According to r²SCAN+rVV10 shifted to the HSE06 gap, LiN2H8B (space group Cc, no. 9) has a real part of the refractive index for E ∥ b at 589 nm of 1.56, an index of refraction at 589 nm for light polarized 4° from the c-axis of 1.56 and a refractive index at 589 nm for light polarized almost perpendicular to the bc plane of 1.58.
According to r²SCAN shifted to the HSE06 gap + spin-orbit coupling, SrRbCsI4 (space group I4mm, no. 107) has a n_o(589 nm) of 1.78 and a refractive index n in the crystallographic c direction at λ = 589 nm of 1.79.
At the r²SCAN shifted to the HSE06 gap level, ZnCaSrAsP (space group Cmc21, no. 36) shows an a-axis refractive index at 589 nm of 3.40, a real part of the refractive index for E ∥ b at 589 nm of 3.42 and a refractive index n in the crystallographic c direction at λ = 589 nm of 3.23.
According to r²SCAN+rVV10 shifted to the HSE06 gap, Cd2TeSe (space group I-42d) has a n_o(589 nm) of 2.85 and a refractive index n in the crystallographic c direction at λ = 589 nm of 2.84.
At the r²SCAN+rVV10 shifted to the HSE06 gap level, C14H21NO (space group P21, no. 4) shows a real part of the refractive index for E ∥ b at 589 nm of 1.66, an index of refraction at 589 nm for light polarized 13° from the c-axis of 1.66 and a 589 nm refractive index along an indicatrix axis inclined at 24° to a of 1.70.
At the r²SCAN+rVV10 shifted to the HSE06 gap level, TeSe3O (space group P1, no. 1) shows a 589 nm refractive index along an indicatrix axis inclined at 21° to a of 3.01, a RI at 589 nm (vibration direction 20° from b) of 3.75 and an index of refraction at 589 nm for light polarized 7° from the c-axis of 4.82.
At the r²SCAN shifted to the HSE06 gap level, LaLiOS (space group P4/nmm, no. 129) shows a n_o(589 nm) of 2.25 and a refractive index n in the crystallographic c direction at λ = 589 nm of 2.20.
According to r²SCAN shifted to the HSE06 gap + spin-orbit coupling, LuPbF5 (space group C2/c, no. 15) has a 589 nm refractive index along an indicatrix axis inclined at 41° to a of 1.75, a real part of the refractive index for E ∥ b at 589 nm of 1.76 and an index of refraction at 589 nm for light polarized 44° from the c-axis of 1.77.